## CaMgCu2P2 (P-3m1)
r²SCAN+rVV10 results
bulk elastic modulus: 88 GPa

## CsCuHfSe<sub>2</sub>S (Cmcm, orthorhombic)
r2SCAN results
bulk elastic modulus: 40 GPa

## Li<sub>2</sub>HgS<sub>2</sub> (C2/m, monoclinic)
r²SCAN+rVV10 results
bulk elastic modulus: 30 GPa

## ThGa3 (P63/mmc)
r2SCAN results
bulk elastic modulus: 94 GPa

## CsNaZr<sub>6</sub>Co<sub>2</sub>P<sub>4</sub>S<sub>4</sub> (R-3m, rhombohedral)
r2SCAN results
bulk elastic modulus: 97 GPa

## PtSbPo (P213)
r2SCAN results
bulk elastic modulus: 97 GPa

## Ba<sub>3</sub>Sr<sub>2</sub>(O<sub>2</sub>)<sub>4</sub>F<sub>2</sub> (C2/m, monoclinic)
r2SCAN results
bulk elastic modulus: 76 GPa

## H-LaBO<sub>3</sub> (P2<sub>1</sub>/m, monoclinic)
r2SCAN results
bulk elastic modulus: 111 GPa

## NiBe (Cmcm, orthorhombic)
r2SCAN results
bulk elastic modulus: 190 GPa

## Rb<sub>2</sub>Hf<sub>6</sub>N<sub>9</sub> (R-3, rhombohedral)
r2SCAN results
bulk elastic modulus: 113 GPa

## Sc<sub>3</sub>Hf<sub>9</sub>AsTe<sub>23</sub> (P31m, trigonal)
r2SCAN results
bulk elastic modulus: 24 GPa

## scheelite-type SrMoO<sub>4</sub>
r²SCAN+rVV10 results
bulk elastic modulus: 78 GPa
experiment: bulk modulus = 69.86 GPa (298 K, adiabatic, Hill average from single-crystal elastic constants, ultrasonic pulse)